Computed values

1. uncoated W<sub>2</sub>N(001) in the tetragonal β-Mo<sub>2</sub>N structure type, ordered monolayer of the amine C4H11N (R-NH2 → RNH2*, R = butyl), Γ = 5.46 molecules nm⁻², 1/cell: rev-vdW-DF2 number of gauche bonds in the tails 0 per cell, mean number of bonds to the surface 1 per molecule, bond length from the molecule's N to the surface's W 2.26 Å
2. hydroxylated monoclinic HfO<sub>2</sub>(-111) with terminal and bridging OH densities of 2.3 and 2.3 nm⁻² respectively, ordered monolayer of the silanetriol C12H28O3Si (O-H* + R-Si(OH)3 → O-Si(OH)2R* + H2O, R = dodecyl), Γ = 4.58 molecules nm⁻², 2/cell: rev-vdW-DF2 (remark: the silanes aren't cross-linked) number of gauche bonds in the tails 0 per cell, mean number of bonds to the surface 2.5 per molecule, mean bond length from the molecule's Si to the surface's O 1.74 Å, mean bond length from the molecule's O to the surface's Hf 2.21 Å
3. adsorbate-free TiC(100), ordered monolayer of the thiol C4H10S (R-SH → RS* + ½ H2, R = butyl), Γ = 3.57 molecules nm⁻², 1/cell: rev-vdW-DF2 number of gauche bonds in the tails 0 per cell, mean number of bonds to the surface 3 per molecule, bond length from the molecule's S to the surface's C 1.81 Å, mean bond length from the molecule's S to the surface's Ti 2.53 Å
4. uncovered (110) surface of SnO<sub>2</sub> with the rutile structure, ordered monolayer of the thiol C11H25NS (R-SH → RS* + H*, R = 11-aminoundecyl, H* on a surface anion), Γ = 3.11 molecules nm⁻², 2/cell: rev-vdW-DF2 (remark: sensitive to the slab's thickness) number of gauche bonds in the tails 0 per cell, mean number of bonds to the surface 1 per molecule, mean bond length from the molecule's S to the surface's Sn 2.50 Å
5. adsorbate-free RuAl(110), ordered monolayer of the amine C10H6F17N (R-NH2 → RNH2*, R = 1H,1H,2H,2H-perfluorodecyl), Γ = 2.66 molecules nm⁻², 1/cell: rev-vdW-DF2 (remark: r2SCAN+rVV10's magnetism here may be an artefact) number of gauche bonds in the tails 0 per cell, mean number of bonds to the surface 1 per molecule, bond length from the molecule's N to the surface's Ru 2.24 Å
6. adsorbate-free Ir(111) surface, ordered monolayer of the thiol C10H5F17S (R-SH → RS* + ½ H2, R = 1H,1H,2H,2H-perfluorodecyl), Γ = 2.62 molecules nm⁻², 1/cell: rev-vdW-DF2 number of gauche bonds in the tails 0 per cell, mean number of bonds to the surface 3 per molecule, mean bond length from the molecule's S to the surface's Ir 2.56 Å
7. clean anatase TiO<sub>2</sub>(101) surface, ordered monolayer of the carboxylic acid C7H5F9O2 (R-COOH → RCOO* + H*, R = 1H,1H,2H,2H-perfluorohexyl, H* on a surface anion), Γ = 2.58 molecules nm⁻², 1/cell: rev-vdW-DF2 number of gauche bonds in the tails 0 per cell, mean number of bonds to the surface 2 per molecule, mean bond length from the molecule's O to the surface's Ti 2.06 Å
8. adsorbate-free Ag(111) surface, ordered monolayer of the thiol C11H24OS (R-SH → RS* + ½ H2, R = 11-hydroxyundecyl), Γ = 5.56 molecules nm⁻², 2/cell: rev-vdW-DF2 (remark: without the metal adatoms that real thiolates bind) number of gauche bonds in the tails 0 per cell, mean number of bonds to the surface 3 per molecule, mean bond length from the molecule's S to the surface's Ag 2.64 Å